DFT results

At the PBEsol+SOC level, CoMgMn2 (F-43m) (remark: doubtful) shows a density of electronic states g(E) within roughly 0.2 eV on either side of the Fermi level of 1.050 states/eV per atom, a highest spin moment of any atom of 2.757 Bohr magnetons and a magnitude of the largest atomic orbital magnetic moment of 0.039 Bohr magnetons.
At the DFT (PBEsol) level, HfO8Ti2Zr (P-42m) shows an onset energy of strong light absorption (abs. coeff. 10/μm) of 2.777 eV, a reflectance R at λ = 589 nm of 24.13 %, an optical constant n at 589 nm of 2.931, an imaginary part of the refractive index at 589 nm of 0.000, an optical constant n at 193 nm of 2.413 and an imaginary part of the refractive index at 193 nm of 1.731.
According to DFT (PBEsol), Cr4NbTa11 (Pm-3m) (+2% uniaxial deformation along [111], cell otherwise fixed) has a density of electronic states g(E) within roughly 0.4 eV on either side of the Fermi level of 1.232 states/eV per atom, a strain energy of 5.135 meV/atom and a stress along the uniaxial loading direction (positive for tension) of 5.201 GPa.
According to DFT (PBEsol), Co2Ni2Ru3 (R-3m) (lattice fixed to that of Ru3Rh2Co2) has a mean NN distance of 2.566 Å and a mean distance between the nickel site and the 12 closest atoms of 2.585 Å.
At the hybrid DFT (HSE06) level, ClFNa (I4/mmm) ((110) in-plane biaxial strain of +1.6%) shows a computed band gap of 3.60 eV.
According to hybrid DFT (HSE06), Al3BAs4 (R3m) has a computed band gap of 1.14 eV.
At the DFT (PBEsol) level, NaPb3Ta2O9 (P-3m1) shows a density of electronic states g(E) within roughly 0.4 eV on either side of the Fermi level of 0.668 states/eV per atom.
At the rev-vdW-DF2 level, Re2S5Ta2Te3 (P3m1) shows a formation enthalpy of -0.57 eV/atom.